Computed values

P63/mmc WS2(0001) on P4/nmm CaHCl(001); r2SCAN+rVV10; interfacial work of separation 0.237 J m⁻²; minimum distance across the interface d_min 3.42 angstrom; interface dipole Δ 0.0403 eV